Task: estimate the DFT-LDA result for an ordered AlAs0.5Sb0.5(010) slab in Pmc21 (7.2 Å thick).
Answer: calculated band gap 0.71 eV

Task: estimate the OFR2 result for FeCo2SiGe in Pmma.
Answer: net magnetic moment 0.51 μB/atom

Task: estimate the DFT-LDA result for a Ga-on-Al substitution (site 2 of 2) in TaCo4Al3 in I4/mmm (1 out of 12).
Answer: density of states within about 0.4 eV of the Fermi level 0.629 states/eV per atom, spin polarisation near the Fermi level 10.66 %, net spin moment of the cell 7.371 μB and largest spin moment on one atom 0.493 μB

Q: What does SevenNet-l3i5 (machine-learned potential) give for PtPd3Cu3 in R-3?
A: The lowest optical phonon at the zone centre (negative if imaginary) is 80.42 cm⁻¹.

Task: estimate the r2SCAN meta-GGA result for Zr2CdAu in P21/m.
Answer: mean distance from Zr to its 9 nearest neighbours 3.061 Å

Q: What does r2SCAN meta-GGA give for Ge3Si in I-42d?
A: The formation energy is 0.01 eV/atom.

Q: What does r2SCAN meta-GGA give for WMn2Ga in P4/mmm (remark: doubtful)?
A: The lowest optical phonon at the zone centre (negative if imaginary) is 139.2 cm⁻¹.

Q: What does mBEEF give for Na substituting for Li in layered LiRhO2 in R-3m (1 in 13) (remark: doubtful: it includes the strain energy of another functional's geometry)?
A: The substitution energy is 0.59 eV.

Task: estimate the DFT (PBEsol) result for a CeRuAsO(100) slab in P4/nmm (12.2 Å thick).
Answer: mean distance to the nearest neighbour 2.325 Å, distance between the film's outermost nuclei 10.35 Å and shortest distance between two atoms 2.207 Å

Q: What does HSE06 hybrid DFT give for a Co4NiCu(11-20) slab in P3m1 (7.4 Å thick) (remark: doubtful: the run may have ended in a false, metastable or unconverged electronic or spin state)?
A: The work function is 4.34 eV.

Task: estimate the r2SCAN+SOC result for a neutral vanadium vacancy defect (next to 4 Ru and 4 V) in V3Ru in Fm-3m (32-atom simulation cell).
Answer: density of states within about 0.4 eV of the Fermi level 0.822 states/eV per atom

Task: estimate the r2SCAN meta-GGA result for a Pt2Au3(10-11) slab in R-3m (7.3 Å thick).
Answer: density of states within about 0.2 eV of the Fermi level 0.652 states/eV per atom

Task: estimate the HSE06 hybrid DFT result for an ordered Zr0.5Ti0.5Pd(110) slab in P4/mmm (6.5 Å thick) (remark: doubtful: it includes the strain energy of another functional's geometry).
Answer: surface energy 1.57 J/m2

Q: What does r2SCAN+D3(BJ)-ATM give for an Y4SnC2Bi(11-20) slab in P-6m2 (7.2 Å thick) (remark: doubtful: it includes the strain energy of another functional's geometry)?
A: The surface energy is 1.21 J/m2.

Task: estimate the DFT (PBEsol) result for a (110) film of RhPt2Al3 (about 8 Å thick, with Ti for the outermost Al).
Answer: mean distance to the nearest neighbour 2.582 Å, height between the outermost atoms 6.567 Å and distance from a replaced site to the nearest atom of the rest of the film 2.598 Å

Task: estimate the r2SCAN meta-GGA result for Al substituting for Zn (site 2 of 3) in Hg3Zn3S2Se4 in P3m1 (1 in 12).
Answer: calculated gap between filled and empty levels 0.000 eV

Task: estimate the CHGNet 0.3.0+D3(BJ) (machine-learned potential) result for HfMoO5 in C2/c.
Answer: volume 16.0 Å³/atom

Task: estimate the HSE06 hybrid DFT result for Hf2Zr4Nb2CN7 in C2/m (dopants on nearby sites) (remark: doubtful: it includes the strain energy of another functional's geometry).
Answer: interaction energy of the pair (negative for attraction) 0.091 eV

Q: What does DFT (PBEsol) give for BaPtGaSn2 in I4mm?
A: The formation energy is -0.74 eV/atom.

Q: What does DFT (PBEsol) give for a neutral K vacancy defect (site 2 of 2) in ordered K0.8Na0.2At in R-3m (30-atom simulation cell) (remark: doubtful: the moment doesn't fit the electron count, so bands are partly filled on this k-mesh)?
A: The net spin moment of the cell is 0.575 μB and the largest spin moment on one atom is 0.075 μB.

Q: What does r2SCAN+rVV10 give for a 2D slab of ordered WSe0.5Te1.5 in Pmc21 (number of layers: 2) (remark: doubtful)?
A: The ionization energy is 4.57 eV.

Q: What does r2SCAN meta-GGA give for TaMo6 in R-3?
A: The volume is 15.9 Å³/atom.

Task: estimate the MACE-MPA-0 (machine-learned potential) result for ordered Na2AgI0.5Cl2.5 in C2/m.
Answer: shear modulus (Hill average) 8.87 GPa, Young's modulus (Hill average) 23.72 GPa, highest zone-centre vibration of the computed cell 191.5 cm⁻¹, energy of mixing from Na2AgCl3 and Na2AgI3 in the Immm structure 12.45 meV/atom, Poisson's ratio (Hill average) 0.338 and longitudinal speed of sound in a polycrystal 3.246 km/s

Q: What does r2SCAN meta-GGA give for a V7Pt(100) slab in I4/mmm (8.4 Å thick)?
A: The work function is 4.76 eV.

Task: estimate the HSE06 hybrid DFT result for a neutral C vacancy defect in RbAmCO5 in P63/mmc (48-atom simulation cell) (remark: doubtful).
Answer: density of states within about 0.4 eV of the Fermi level 0.091 states/eV per atom and spin polarisation near the Fermi level 70.50 %

Q: What does HSE06 hybrid DFT give for a slab model of the (001) surface of RbTiSe2 (slab thickness of about 8 Å, indexed in the ordered cell, Se atoms nearest the surface replaced with S)?
A: The largest spin moment on one atom is 0.769 μB.

Task: estimate the HSE06 hybrid DFT result for Au3Sb2 in R-3m.
Answer: density of states within about 0.2 eV of the Fermi level 0.401 states/eV per atom

Task: estimate the PET-OMat-S (machine-learned potential) result for Ag2CdGeTe2S2 in C2.
Answer: volume 28.2 Å³/atom

Q: What does DFT-LDA give for Ru3Ge7 in Im-3m?
A: The density of states within about 0.4 eV of the Fermi level is 0.458 states/eV per atom.

Task: estimate the HSE06 hybrid DFT result for a P-on-S substitution (next to 4 Zn) in ordered Cd0.4Zn0.6S in Cm (1 out of 15) (remark: doubtful).
Answer: calculated widest gap near the Fermi level 2.272 eV

Q: What does MS1 give for ordered AgTe0.25Se0.25S1.5 in P1 (remark: doubtful)?
A: The hole mass (harmonic mean over directions) is 1.143 m_e.

Q: What does DFT (PBEsol) give for a CoPd2(001) slab in C2/m (5.9 Å thick)?
A: The density of states within about 0.2 eV of the Fermi level is 0.998 states/eV per atom, the spin polarisation near the Fermi level is -69.65 % and the largest spin moment on one atom is 2.086 μB.